Calculated properties

crystal; space group; case; theory; remark; principal ⁹¹Zr hyperfine value (smallest in size) [MHz]; principal ⁹¹Zr hyperfine value (middle in size) [MHz]; principal ⁹¹Zr hyperfine value (largest in size) [MHz]
monoclinic ZrO2; P21/c; Ga on Zr's site next to Ti on Zr's site, charge 0, spin 1/2, about C1 symmetry, nucleus: Zr with 7 O at 2.05 to 2.23 Å, 2.15 Å from the atom with the most spin; HSE; "hardly checked against measurements for such a metal; a lower, rearranged state exists; the isotropic part is numerically unsure by about 3 MHz; the isotropic part lacks core polarization"; 11.3; 11.7; 12.3
ordered Hf₀.₅Zr₀.₅O₂; #7; gallium–scandium complex (Ga_Hf–Sc_Hf), polar orthorhombic phase, Hf and Zr in alternate (001) planes, charge -1, spin 1/2, about C1 symmetry, nucleus: Zr with 7 O at 2.02 to 2.34 Å, 2.34 Å from the atom with the most spin; HSE; "this charge is never the stable one; the isotropic part is numerically unsure by about 3 MHz; the isotropic part lacks core polarization"; 5.88; 6.65; 7.18